We ran PET-OMat-S (machine-learned potential) on CuRhCo12Pd2 in Imm2 and found that its S-wave velocity of the polycrystalline material is 2.818 km s⁻¹ and its θD from elastic constants is 411.9 K.
When CsKPdH6 in F-43m is calculated with PBEsol, the S-wave velocity of the polycrystalline material is 1.349 km s⁻¹ and the θD from elastic constants is 173.9 K.
We ran PBEsol on GaSn2As in I-42d and found that its S-wave velocity of the polycrystalline material is 2.159 km s⁻¹ and its θD from elastic constants is 233.4 K.
We ran PET-OMat-S (machine-learned potential) on HfNbAg2Ge4 in Imma and found that its S-wave velocity of the polycrystalline material is 2.211 km s⁻¹ and its θD from elastic constants is 283.1 K.